DFT results

| compound | symmetry | system | method | net spin magnetisation per cell [μ_B] | largest atomic spin magnetic moment [μ_B] |
|---|---|---|---|---|---|
| MnCoO4 | C2/m | Fe_Mn center, site fraction 1/6 | r²SCAN | 23 | 2.667 |